Langmuir–Hinshelwood step cyclo[CCHCHCHCHCH](a) + O(a) → cyclo[CCCHCHCHCH](a) + OH(a) over Mo(110)
functional: harmonic transition-state theory on RPBE//rev-vdW-DF2
log10 of the forward rate constant in s⁻¹ at 200 °C, per site at unit coverages: -2.4
log10 of the forward rate constant in s⁻¹ at 300 °C, per site at unit coverages: 0.4
log10 of the forward rate constant in s⁻¹ at 400 °C, per site at unit coverages: 2.4
log10(k_rev/s⁻¹) at 300 °C, per site at unit coverages: 2.6

HCl(a) + O(a) → OH(a) + Cl(a) on Rh(111)
functional: harmonic transition-state theory on rev-vdW-DF2
remark: this method missed its lab check on barriers; no saddle, as the path falls straight to the products
log10 of the forward rate constant in s⁻¹ at 200 °C, per site at unit coverages: 11.8
log10 of the forward rate constant in s⁻¹ at 300 °C, per site at unit coverages: 11.6
log10 of the forward rate constant in s⁻¹ at 400 °C, per site at unit coverages: 11.6
log10(k_rev/s⁻¹) at 300 °C, per site at unit coverages: 3.1

reaction RuO(dmbd)* → Ru(dmbd)* + O* on Ru(10-11), dmbd: 2,3-dimethylbutadiene
functional: harmonic transition-state theory on optB88-vdW//rev-vdW-DF2
remark: the same calculation in rev-vdW-DF2 missed its lab check on barriers; the barrier may be far too high, as the path may not begin at the reactant's lowest pose
base-10 logarithm of the forward reaction rate constant in s⁻¹ at 200 °C: 10.3
base-10 logarithm of the forward reaction rate constant in s⁻¹ at 300 °C: 10.9
base-10 logarithm of the forward reaction rate constant in s⁻¹ at 400 °C: 11.3
log10(k_rev/s⁻¹) at 300 °C, per site at unit coverages: 8.1

BF₂* → BF* + F* on Ir(111)
functional: harmonic transition-state theory on r2SCAN+rVV10//rev-vdW-DF2
remark: the same calculation in rev-vdW-DF2 missed its lab check on barriers
base-10 logarithm of the forward reaction rate constant in s⁻¹ at 200 °C: 2.7
base-10 logarithm of the forward reaction rate constant in s⁻¹ at 300 °C: 4.3
base-10 logarithm of the forward reaction rate constant in s⁻¹ at 400 °C: 5.5
log10(k_rev/s⁻¹) at 300 °C, per site at unit coverages: 10.0

step in which adsorbed W(OH)Cl₄ and adsorbed H react to give adsorbed WCl₄ and adsorbed H₂O on W(110)
functional: harmonic transition-state theory on r2SCAN+rVV10//rev-vdW-DF2
remark: the same calculation in rev-vdW-DF2 missed its lab check on barriers; only an estimate, as no saddle converged
log10 of the forward rate constant in s⁻¹ at 200 °C, per site at unit coverages: -0.7
log10 of the forward rate constant in s⁻¹ at 300 °C, per site at unit coverages: 2.0
log10 of the forward rate constant in s⁻¹ at 400 °C, per site at unit coverages: 3.9
log10(k_rev/s⁻¹) at 300 °C, per site at unit coverages: 9.0

the reaction Ti(cyclo[CCHCHCHCH])(Cp)* → Ti(Cp)* + cyclo[CCHCHCHCH]* on Si-terminated C49-TiSi2(021) (axes a < c < b)
functional: harmonic transition-state theory on optB88-vdW//rev-vdW-DF2
remark: the same calculation in rev-vdW-DF2 missed its lab check on barriers; the surface itself rearranges
base-10 logarithm of the forward reaction rate constant in s⁻¹ at 200 °C: 2.2
base-10 logarithm of the forward reaction rate constant in s⁻¹ at 300 °C: 4.2
base-10 logarithm of the forward reaction rate constant in s⁻¹ at 400 °C: 5.5
log10(k_rev/s⁻¹) at 300 °C, per site at unit coverages: 6.2

oxygen loss from adsorbed MoOBr₃ (MoOBr₃* → MoBr₃* + O*) on the Mo/Si-terminated (110) slab of tetragonal MoSi₂
functional: harmonic transition-state theory on r2SCAN+rVV10//rev-vdW-DF2
remark: the same calculation in rev-vdW-DF2 missed its lab check on barriers; no saddle, as the path falls straight to the products
base-10 logarithm of the forward reaction rate constant in s⁻¹ at 200 °C: 7.8
base-10 logarithm of the forward reaction rate constant in s⁻¹ at 300 °C: 8.6
base-10 logarithm of the forward reaction rate constant in s⁻¹ at 400 °C: 9.2
log10(k_rev/s⁻¹) at 300 °C, per site at unit coverages: 10.7